Crystal & Symmetry & Functional & Result \\
\hline
triclinic Sc4YN5 & P-1, triclinic & r2SCAN & E_form -2.1 eV atom⁻¹ \\
monoclinic Be4ZnTe5 & P21, monoclinic & r2SCAN+rVV10 & net spin moment 0.0 Bohr magnetons per atom \\